When AgCrF7 [Pnma] is calculated with DFT (r2SCAN), the 4d-projected electron count per Ag site in the occupied bands is 9.3, the mean energy of the filled silver 4d states measured from the valence band edge is -2.00 eV, the 3d-projected electron count per Cr site in the occupied bands is 3.6, the mean energy of the filled chromium 3d states measured from the valence band edge is -4.61 eV, the 2p-projected electron count per F site in the occupied bands is 5.5 and the mean energy of the filled fluorine 2p states measured from the valence band edge is -3.28 eV.